formula, space group, case, functional, remark, result
hydrogen interstitial (H_i) in amorphous Sn-Zn oxide with Sn:Zn = 1:2, -, mean over sites, HSE06 (relaxed in HSE06) + transition-state theory with r2SCAN prefactors, a learned potential made the glass; not checked against measurements; in r2SCAN it would probably ionise first at some sites, "log10 of the lowest-barrier hop's rate per second (charge -1, H moves among the metals, at 100 °C) 0.2; log10 of the lowest-barrier hop's rate per second (charge -1, H moves among the metals, at 250 °C) 3.9; log10 of the lowest-barrier hop's rate per second (charge -1, H moves among the metals, at 400 °C) 5.9"
AlF3(s), R-3c, etch reaction AlF3(s) + CH3COOH(g) → AlF2(CH3COO)(g) + HF(g), ωB97M-V//r2SCAN+rVV10, only r2SCAN+rVV10 has a lab check's verdict, overall reaction energy per atom removed 2.77 eV